Crystal & Space group & Case & Method & Result \\
\hline
MgHgZnS3(010) surface & Imm2, No. 44 & 4.0 Å slab & DFT-PBEsol & E_surf 0.37 J/m^2 \\
Sr2GeO4 (strontium orthogermanate) & I4/mmm, No. 139 & Ge_i^0, periodic cell with 35 atoms & DFT-r2SCAN & calculated widest band gap in the vicinity of the Fermi level 1.810 eV; calculated occupied-unoccupied gap 1.810 eV \\
Fe11Si5 & Pm-3m & Mn substituting for Fe (next to 3 Fe and 5 Si), 1 in 22 & PBEsol+DMFT & maximum long-time d-shell magnetic moment in the paramagnetic phase 2.342 Bohr magnetons; max. d-shell μ_inst 2.606 Bohr magnetons \\
TlI3 & Pnma & (010) surface, 15.5 Å film & SevenNet-l3i5 (machine-learned potential) & E_surf 0.02 J/m^2 \\